Simulation summary

[PBE+D3(BJ)] ReMo2WSe8 (P-6m2), +2% (0001) biaxial strain: volume = 20.1 Å³/atom
[PBE+rVV10L] Sn (Fm-3m): bulk modulus = 50 GPa; vs experimental value: Sn (I41/amd): bulk modulus 53 GPa
[LDA] TiZr2N3 (C2/m) (remark: doubtful: it includes the strain energy of another functional's geometry): energy relative to the P21/m order = -4.827 meV/atom
[r²SCAN] Al2In3P2Sb3 (Imm2): theoretical smallest direct gap = 0.468 eV